PET-OMAD-S (machine-learned potential) gives Hf2Ta2CN [Cmmm] a bulk modulus B0 of 220 GPa.
M06-SX gives SrIr2O6 [P-31m] (strained +5.4% in shear between [11-20] and [1-100]) a net magnetization of 0.00 μB per atom.